First-principles data

When Al3 B1 Ir6 Y2 [P-6m2, No. 187] is calculated with GGA-PBEsol, the D(E) averaged from about 0.4 eV below to about 0.4 eV above E_F is 0.503 states/eV per atom and the highest zone-center phonon frequency of the computed cell is 550.0 cm⁻¹.
When Sc5Co [P-1] is calculated with WC, the D(E) averaged from about 0.4 eV below to about 0.4 eV above E_F is 1.295 states/eV per atom.
When Co1 Fe3 Mn1 Ni3 [I4mm, No. 107] is calculated with r²SCAN, the D(E) averaged from about 0.4 eV below to about 0.4 eV above E_F is 0.727 states/eV per atom, the spin polarization near E_F is -58.66 %, the max. atomic spin moment m_s is 3.567 μ_B and the ΔH_mix relative to Mn2Fe3Ni3 (P4mm) and Co2Fe3Ni3 (P4mm) is 7.603 meV per atom.
When the Au_Ga defect in Heusler Co2MnGa [Fm-3m, No. 225] (1 of 8 replaced) is calculated with r²SCAN, the D(E) averaged from about 0.4 eV below to about 0.4 eV above E_F is 0.802 states/eV per atom, the spin polarization near E_F is -14.35 %, the total spin moment per cell is 40.12 μ_B and the max. atomic spin moment m_s is 3.202 μ_B.